| formula | space group | theory | average volume of sodium atoms by Bader partitioning [Å3] | average volume of barium atoms by Bader partitioning [Å3] | average volume of calcium atoms by Bader partitioning [Å3] | average volume of bromine atoms by Bader partitioning [Å3] |
|---|---|---|---|---|---|---|
| Na2BaCaBr6 | R3 | r2SCAN+rVV10 | 9.5 | 28.8 | 14.2 | 43.4 |